{"compound": "hexagonal Tb₂WB₆", "space_group": "P6/mmm", "method": "DFT-PBE", "incompressibility [GPa]": 209}
{"compound": "tetragonal Ba₂Cu₃O₄Br₂", "space_group": "I4/mmm", "method": "DFT-r2SCAN", "incompressibility [GPa]": 56}
{"compound": "LiScTl", "space_group": "P63/mmc", "method": "DFT-r2SCAN", "incompressibility [GPa]": 55}
{"compound": "Li2TiS3", "space_group": "C2/m", "method": "DFT-PBE", "incompressibility [GPa]": 51}